Simulation summary

* gaseous Hf(NMe2)2(OEt), name: bis(dimethylamido)(ethoxo)hafnium: G0W0@ωB97X-D3(BJ)//ωB97X-D3(BJ) (remark: not checked against measurements) EB of occupied level 19 (numbered from the HOMO, degenerate levels grouped) 20.1 eV, EB of occupied level 20 (numbered from the HOMO, degenerate levels grouped) 22.7 eV, EB of occupied level 21 (numbered from the HOMO, degenerate levels grouped) 23.8 eV, EB of occupied level 22 (numbered from the HOMO, degenerate levels grouped) 26.9 eV, EB of occupied level 23 (numbered from the HOMO, degenerate levels grouped) 29.8 eV, EB of occupied level 24 (numbered from the HOMO, degenerate levels grouped) 39.0 eV
* gaseous Zr(OMe)4(NHMe2), name: (dimethylamine)tetramethoxozirconium: G0W0@ωB97X-D3(BJ)//ωB97X-D3(BJ) (remark: not checked against measurements) EB of occupied level 19 (numbered from the HOMO, degenerate levels grouped) 29.2 eV, EB of occupied level 20 (numbered from the HOMO, degenerate levels grouped) 36.6 eV
* gaseous Pd(OH)(dmap), name: (1-dimethylamino-2-propoxo)(hydroxo)palladium: G0W0@ωB97X-D3(BJ)//ωB97X-D3(BJ) (remark: not checked against measurements) EB of occupied level 19 (numbered from the HOMO, degenerate levels grouped) 17.4 eV, EB of occupied level 20 (numbered from the HOMO, degenerate levels grouped) 19.0 eV, EB of occupied level 21 (numbered from the HOMO, degenerate levels grouped) 20.8 eV, EB of occupied level 22 (numbered from the HOMO, degenerate levels grouped) 22.9 eV, EB of occupied level 23 (numbered from the HOMO, degenerate levels grouped) 23.9 eV, EB of occupied level 24 (numbered from the HOMO, degenerate levels grouped) 24.2 eV
* gaseous Hf(SiCl3)(NMe2)3, name: tris(dimethylamido)(trichlorosilyl)hafnium: G0W0@ωB97X-D3(BJ)//ωB97X-D3(BJ) (remark: not checked against measurements) EB of occupied level 19 (numbered from the HOMO, degenerate levels grouped) 23.1 eV, EB of occupied level 20 (numbered from the HOMO, degenerate levels grouped) 24.3 eV, EB of occupied level 21 (numbered from the HOMO, degenerate levels grouped) 25.3 eV, EB of occupied level 22 (numbered from the HOMO, degenerate levels grouped) 27.4 eV